Computed values

AlN (P63/mmc)
functional: r²SCAN
calculated band gap Eg: 5.69 eV
observed: AlN (phase not stated): band gap = 6.2 eV (298 K, second group's measurement, ±0.1 eV, optical absorption)